Computed values

Task: estimate the r2SCAN meta-GGA result for BaAu2Sn2 (space group P4/nmm).
Answer: average QTAIM atomic volume of Ba 27.1 Å3, average QTAIM atomic volume of Au 27.9 Å3 and average QTAIM atomic volume of Sn 24.4 Å3